DFT results

## intermetallic Ag2AuGa (P4/mmm, no. 123)
r2SCAN meta-GGA results
electric field gradient V_zz at Au: -10.6 ×10²¹ V/m²
Au quadrupolar asymmetry parameter η_Q: 0.00
magnitude of C_Q(Au): 141 MHz
Au NQR frequency ν_NQR (highest line): 70.4 MHz

## cesium protactinium iridium oxide CsPaIrO6 (Imma, no. 74)
r2SCAN meta-GGA results
electric field gradient V_zz at Ir: 11.9 ×10²¹ V/m²
Ir quadrupolar asymmetry parameter η_Q: 0.20

## intermetallic Pd6Pt2Bi (C2/m, no. 12)
r2SCAN meta-GGA results
electric field gradient V_zz at Pt: -6.05 ×10²¹ V/m²
Pt quadrupolar asymmetry parameter η_Q: 0.34

## intermetallic V14CrIr (Cmmm, no. 65)
r2SCAN meta-GGA results
electric field gradient V_zz at Ir: 3.13 ×10²¹ V/m²
Ir quadrupolar asymmetry parameter η_Q: 0.89

## intermetallic Ti2TaPt (P42/mmc, no. 131)
r2SCAN meta-GGA results
electric field gradient V_zz at Pt: -7.50 ×10²¹ V/m²
Pt quadrupolar asymmetry parameter η_Q: 0.85

## intermetallic YIr3Cu2 (P6/mmm, no. 191)
r2SCAN meta-GGA results
electric field gradient V_zz at Ir: -23.9 ×10²¹ V/m²
Ir quadrupolar asymmetry parameter η_Q: 0.11
magnitude of C_Q(Ir): 471 MHz
Ir NQR frequency ν_NQR (highest line): 236 MHz

## barium gold gallium phosphide Ba2AuGaP (P21/m, no. 11)
r²SCAN+rVV10 results
electric field gradient V_zz at Au: 43.2 ×10²¹ V/m²
Au quadrupolar asymmetry parameter η_Q: 0.80
magnitude of C_Q(Au): 571 MHz
Au NQR frequency ν_NQR (highest line): 315 MHz

## intermetallic SrAu2GaSn (I-4m2, no. 119)
r2SCAN meta-GGA results
electric field gradient V_zz at Au: -9.95 ×10²¹ V/m²
Au quadrupolar asymmetry parameter η_Q: 0.85

## YIr2Al10 (Cmcm)
r2SCAN meta-GGA results
electric field gradient V_zz at Ir: 3.28 ×10²¹ V/m²
Ir quadrupolar asymmetry parameter η_Q: 0.87
magnitude of C_Q(Ir): 64.8 MHz
Ir NQR frequency ν_NQR (highest line): 36.2 MHz

## Li4Ba2TlBi3 (P-4m2)
r²SCAN+rVV10 results
electric field gradient V_zz at Ba: 5.92 ×10²¹ V/m²
Ba quadrupolar asymmetry parameter η_Q: 0.18
magnitude of C_Q(Ba): 33.8 MHz
Ba NQR frequency ν_NQR (highest line): 17.0 MHz

## intermetallic La2PtZn4Ga3 (P-4m2, no. 115)
r2SCAN meta-GGA results
electric field gradient V_zz at Pt: 10.5 ×10²¹ V/m²
Pt quadrupolar asymmetry parameter η_Q: 0.00

## CaAuZn4 (Cmcm)
r2SCAN meta-GGA results
electric field gradient V_zz at Au: -12.7 ×10²¹ V/m²
Au quadrupolar asymmetry parameter η_Q: 0.84

## intermetallic Ca5Pd2Au (I4/mcm, no. 140)
r2SCAN meta-GGA results
electric field gradient V_zz at Au: -13.7 ×10²¹ V/m²
Au quadrupolar asymmetry parameter η_Q: 0.00

## intermetallic TaNb2Au (Cmmm, no. 65)
r2SCAN meta-GGA results
electric field gradient V_zz at Au: -17.4 ×10²¹ V/m²
Au quadrupolar asymmetry parameter η_Q: 0.69
magnitude of C_Q(Au): 230 MHz
Au NQR frequency ν_NQR (highest line): 124 MHz

## SnPo (R3m, no. 160)
r²SCAN+rVV10 results
electric field gradient V_zz at Sn: -1.54 ×10²¹ V/m²
Sn quadrupolar asymmetry parameter η_Q: 0.00

## intermetallic ZrRhAu2 (I4/mmm, no. 139)
r2SCAN meta-GGA results
electric field gradient V_zz at Zr: -0.36 ×10²¹ V/m²
magnitude of C_Q(Zr): 1.52 MHz
Zr NQR frequency ν_NQR (highest line): 0.455 MHz

## Mn2RhIr (I4/mmm)
r2SCAN meta-GGA results
electric field gradient V_zz at Ir: 8.75 ×10²¹ V/m²
Ir quadrupolar asymmetry parameter η_Q: 0.00
magnitude of C_Q(Ir): 173 MHz
Ir NQR frequency ν_NQR (highest line): 86.3 MHz

## lead iron iridium oxide Pb2FeIrO8 (Cmmm, no. 65)
r2SCAN meta-GGA results
electric field gradient V_zz at Ir: 20.4 ×10²¹ V/m²
Ir quadrupolar asymmetry parameter η_Q: 0.35

## intermetallic MnIr4 (I4/m, no. 87)
r2SCAN meta-GGA results
electric field gradient V_zz at Ir: 3.75 ×10²¹ V/m²
Ir quadrupolar asymmetry parameter η_Q: 0.53

## BaPt6B4 (P-3m1)
r2SCAN meta-GGA results
electric field gradient V_zz at Pt: 27.3 ×10²¹ V/m²
Pt quadrupolar asymmetry parameter η_Q: 0.28

## intermetallic Mg3Au3Al2 (P63/mcm, no. 193)
r2SCAN meta-GGA results
electric field gradient V_zz at Au: 2.64 ×10²¹ V/m²
Au quadrupolar asymmetry parameter η_Q: 0.53

## iron iridium silicide Fe2IrSi (Immm, no. 71)
r2SCAN meta-GGA results
electric field gradient V_zz at Ir: -11.0 ×10²¹ V/m²
Ir quadrupolar asymmetry parameter η_Q: 0.79
magnitude of C_Q(Ir): 217 MHz
Ir NQR frequency ν_NQR (highest line): 119 MHz

## Pt2Zn (I4/mmm)
r2SCAN meta-GGA results
electric field gradient V_zz at Pt: 6.57 ×10²¹ V/m²
Pt quadrupolar asymmetry parameter η_Q: 0.00

## palladium platinum silicide Pd5Pt4Si4 (I4/m, no. 87)
r2SCAN meta-GGA results
electric field gradient V_zz at Pt: 6.89 ×10²¹ V/m²
Pt quadrupolar asymmetry parameter η_Q: 0.70

## intermetallic HfNiIrZn (I-4m2, no. 119)
r2SCAN meta-GGA results
electric field gradient V_zz at Ir: 3.05 ×10²¹ V/m²
Ir quadrupolar asymmetry parameter η_Q: 0.00
magnitude of C_Q(Ir): 60.2 MHz
Ir NQR frequency ν_NQR (highest line): 30.1 MHz

## intermetallic Y2PtZn (Amm2, no. 38)
r2SCAN meta-GGA results
electric field gradient V_zz at Pt: 22.0 ×10²¹ V/m²
Pt quadrupolar asymmetry parameter η_Q: 0.66

## strontium gold silicide Sr3AuSi2 (Pnma, no. 62)
r2SCAN meta-GGA results
electric field gradient V_zz at Au: 48.0 ×10²¹ V/m²
Au quadrupolar asymmetry parameter η_Q: 0.04
magnitude of C_Q(Au): 635 MHz
Au NQR frequency ν_NQR (highest line): 317 MHz

## La6Ir2SeS3 (C2/m)
r²SCAN+rVV10 results
electric field gradient V_zz at Ir: -14.8 ×10²¹ V/m²
Ir quadrupolar asymmetry parameter η_Q: 0.57
magnitude of C_Q(Ir): 292 MHz
Ir NQR frequency ν_NQR (highest line): 154 MHz

## intermetallic SrPtAl9 (P63/mmc, no. 194)
r2SCAN meta-GGA results
electric field gradient V_zz at Pt: -5.22 ×10²¹ V/m²
Pt quadrupolar asymmetry parameter η_Q: 0.00

## intermetallic Pd6AuZn5 (Immm, no. 71)
r2SCAN meta-GGA results
electric field gradient V_zz at Au: -7.30 ×10²¹ V/m²
Au quadrupolar asymmetry parameter η_Q: 0.06
magnitude of C_Q(Au): 96.6 MHz
Au NQR frequency ν_NQR (highest line): 48.3 MHz

## intermetallic Fe2RhIr (P4/mmm, no. 123)
r2SCAN meta-GGA results
electric field gradient V_zz at Ir: 0.88 ×10²¹ V/m²
Ir quadrupolar asymmetry parameter η_Q: 0.00

## cesium rubidium iridium bromide CsRb2IrBr6 (Pmmn, no. 59)
r²SCAN+rVV10 results
electric field gradient V_zz at Ir: 1.13 ×10²¹ V/m²
Ir quadrupolar asymmetry parameter η_Q: 0.05
magnitude of C_Q(Ir): 22.3 MHz
Ir NQR frequency ν_NQR (highest line): 11.2 MHz